[r²SCAN+rVV10] amorphous GeSe2, reaction Ge-Se + HBr → Ge-Br + H-Se of one molecule with one Ge-Se bond, at one 2.39 Å bond picked for a low transition state, with the attacked Ge bonded to 4 Se, and the leaving Se to 2 Ge at an angle of 103° to the bond (remark: a learned potential made the glass; the highest of 3 saddles; a higher saddle may lie on the way; counted from a lower form of the glass): zero-point correction to the transition-state energy (relative to the free gas and the empty glass) = 0.01 eV